DFT results

According to PET-OMAD-S (machine-learned potential), a neutral Rh-on-Mo antisite in WMoRh2 in Pmm2 (32-atom cell, from the pure elements) has a ΔE<sub>f</sub> of -0.17 eV.
According to r2SCAN+SOC, a neutral missing silicon atom in Cu<sub>4</sub>Hf<sub>3</sub>Si<sub>2</sub> in P-62m, #189 (27-atom supercell, referenced to the pure elements) (remark: doubtful: it includes the strain energy of another functional's geometry) has a ΔE<sub>f</sub> of 3.51 eV.
At the DFT (LDA) level, a neutral Zn vacancy (next to 3 Se and 1 Te) in Cd3Zn2Se4Te in R3m (40-atom cell, from the pure elements) (remark: doubtful: it includes the strain energy of another functional's geometry) shows a ΔE<sub>f</sub> of 2.39 eV.
At the DFT-r2SCAN level, neutral nitrogen at an interstitial site in C<sub>2</sub>Ti<sub>3</sub>V in P6<sub>3</sub>/mmc, #194 (48-atom supercell, referenced to the pure elements) (remark: doubtful: the cells may differ in a second way, such as a distortion that only some of them made, so their differences needn't come from the stated change) shows a ΔE<sub>f</sub> of -4.40 eV.
At the DFT-PBEsol level, a neutral missing gold atom in AuCo<sub>2</sub>Se<sub>4</sub> in I4<sub>1</sub>/amd, #141 (28-atom supercell, referenced to the pure elements) shows a ΔE<sub>f</sub> of 0.32 eV.
At the SCAN+rVV10 level, neutral helium at an interstitial site in BiLuO<sub>4</sub> in C2/c, #15 (24-atom supercell, referenced to the pure elements) (remark: doubtful: it includes the strain energy of another functional's geometry) shows a ΔE<sub>f</sub> of 0.81 eV.
According to r2SCAN+rVV10, neutral antisite potassium on the rubidium sublattice (site 1 of 3) in Ag<sub>2</sub>KP<sub>2</sub>Rb<sub>3</sub> in Pm, #6 (32-atom supercell, referenced to the pure elements) has a ΔE<sub>f</sub> of -0.02 eV.
According to SOGGA11, a neutral missing carbon atom in BC<sub>4</sub>KN<sub>4</sub> in I4<sub>1</sub>/a, #88 (40-atom supercell, referenced to the pure elements) (remark: doubtful: it includes the strain energy of another functional's geometry) has a ΔE<sub>f</sub> of 2.33 eV.
According to r2SCAN+rVV10, neutral antisite aluminum on the gallium sublattice (site 1 of 2) in Al<sub>2</sub>GaInN<sub>4</sub> in P3m1, #156 (48-atom supercell, referenced to the pure elements) has a ΔE<sub>f</sub> of -1.87 eV.
At the DFT-r2SCAN level, a neutral missing copper atom (site 3 of 3) in Ag<sub>2</sub>CaCu<sub>9</sub> in C2/m, #12 (36-atom supercell, referenced to the pure elements) shows a ΔE<sub>f</sub> of 1.11 eV.
According to DFT-r2SCAN, neutral oxygen at an interstitial site in Fr<sub>2</sub>Se<sub>3</sub> in Cc, #9 (selenium-rich, 30 atoms/cell) has a ΔE<sub>f</sub> of -1.21 eV.
According to DFT-r2SCAN, a neutral missing titanium atom in Nb<sub>4</sub>RhTi<sub>4</sub> in I4/mmm, #139 (27-atom supercell, referenced to the pure elements) has a ΔE<sub>f</sub> of 2.77 eV.
At the DFT-r2SCAN level, a neutral missing indium atom (site 2 of 2) in Br<sub>6</sub>CsIn<sub>2</sub>Y in R3, #146 (30-atom supercell, referenced to the pure elements) shows a ΔE<sub>f</sub> of 0.50 eV.
At the PET-OMAD-S (machine-learned potential) level, a neutral missing aluminum atom (12-fold site) in Al<sub>3</sub>V<sub>2</sub> in C2/m, #12 (vanadium-rich, 30 atoms/cell) shows a ΔE<sub>f</sub> of 1.96 eV.
According to r2SCAN+D3(BJ), a neutral native tin interstitial in ordered Sn<sub>0.6</sub>Ge<sub>0.4</sub> in I-4m2, #119 (tin-rich, 30 atoms/cell) (remark: doubtful: it includes the strain energy of another functional's geometry) has a ΔE<sub>f</sub> of 2.59 eV.
At the MACE-MPA-0+D3(BJ) (machine-learned potential) level, a neutral N vacancy (next to 1 Ga, 4 In and 1 Sc) in Sc2In3GaN6 in C2/m (36-atom cell, from the pure elements) shows a ΔE<sub>f</sub> of 1.30 eV.
At the DFT-r2SCAN level, neutral antisite titanium on the vanadium sublattice in O<sub>3</sub>TiV in R32, #155 (40-atom supercell, referenced to the pure elements) (remark: not the ground state) shows a ΔE<sub>f</sub> of -1.27 eV.
At the DFT-HSE06 level, a neutral missing cobalt atom in CoRhV<sub>6</sub> in Pm-3, #200 (32-atom supercell, referenced to the pure elements) (remark: doubtful: it includes the strain energy of another functional's geometry) shows a ΔE<sub>f</sub> of 3.68 eV.
At the SevenNet-0 (machine-learned potential) level, a neutral Y-on-Pt antisite (next to 4 Cu, 5 Pt and 3 Y) in Y2Pt5Cu5 in Pmmm (24-atom cell, from the pure elements) shows a ΔE<sub>f</sub> of 0.34 eV.
At the DFT-r2SCAN level, a neutral missing zinc atom (11-fold site) in Ca<sub>2</sub>Sr<sub>2</sub>Zn<sub>3</sub> in R-3m, #166 (28-atom supercell, referenced to the pure elements) shows a ΔE<sub>f</sub> of 0.69 eV.
According to DFT-HSE06, neutral antisite strontium on the cesium sublattice (14-fold site) in AsCs<sub>2</sub>SbSr<sub>2</sub> in P4mm, #99 (24-atom supercell, referenced to the pure elements) (remark: doubtful: it includes the strain energy of another functional's geometry) has a ΔE<sub>f</sub> of 0.92 eV.
According to MACE-MPA-0 (machine-learned potential), a neutral I vacancy in Rb3OI in P63/mmc (30-atom cell, from the pure elements) has a ΔE<sub>f</sub> of 3.58 eV.
According to DFT-PBEsol, neutral antisite copper on the zirconium sublattice in CuGaZr<sub>4</sub> in I422, #97 (24-atom supercell, referenced to the pure elements) has a ΔE<sub>f</sub> of 1.27 eV.
According to optB88-vdW, a neutral missing platinum atom (site 1 of 2) in PdPt<sub>3</sub>S<sub>4</sub> in P4<sub>2</sub>/m, #84 (32-atom supercell, referenced to the pure elements) has a ΔE<sub>f</sub> of 1.76 eV.
According to mBEEF, neutral antisite nickel on the magnesium sublattice in BMgNi<sub>3</sub> in Pm-3m, #221 (35-atom supercell, referenced to the pure elements) (remark: doubtful: it includes the strain energy of another functional's geometry) has a ΔE<sub>f</sub> of 2.17 eV.
At the vdW-DF-cx level, a neutral missing aluminum atom (site 3 of 5) in Al<sub>5</sub>As<sub>7</sub>Ga<sub>3</sub>P in Pm, #6 (32-atom supercell, referenced to the pure elements) (remark: doubtful: it includes the strain energy of another functional's geometry) shows a ΔE<sub>f</sub> of 3.74 eV.
At the vdW-DF2 level, a neutral missing arsenic atom (next to 1 Ga and 3 In) in As<sub>3</sub>Ga<sub>2</sub>In<sub>5</sub>P<sub>4</sub> in Cm, #8 (42-atom supercell, referenced to the pure elements) (remark: doubtful: it includes the strain energy of another functional's geometry) shows a ΔE<sub>f</sub> of 1.07 eV.
According to DFT (LDA), a neutral missing nitrogen atom in La<sub>3</sub>N<sub>2</sub>S in P-3m1, #164 (24-atom supercell, referenced to the pure elements) (remark: doubtful: it includes the strain energy of another functional's geometry) has a ΔE<sub>f</sub> of 3.82 eV.
At the r2SCAN+SOC level, neutral antisite silver on the palladium sublattice in AgPd<sub>2</sub>Zn in Fm-3m, #225 (32-atom supercell, referenced to the pure elements) shows a ΔE<sub>f</sub> of 0.77 eV.
According to DFT-r2SCAN, a neutral Al vacancy in V2CoAl in I4/mmm (32-atom cell, from the pure elements) (remark: doubtful: it includes the strain energy of another functional's geometry) has a ΔE<sub>f</sub> of 3.45 eV.
At the DFT-HSE06 level, a neutral missing gallium atom (site 3 of 6) in As<sub>4</sub>Ga<sub>6</sub>NSb in Cm, #8 (36-atom supercell, referenced to the pure elements) (remark: doubtful: it includes the strain energy of another functional's geometry) shows a ΔE<sub>f</sub> of 1.87 eV.
At the PET-OMat-S (machine-learned potential) level, a neutral Y-on-Ga antisite (site 1 of 3) in MgY4Ga3 in P4/mmm (32-atom cell, from the pure elements) shows a ΔE<sub>f</sub> of 2.10 eV.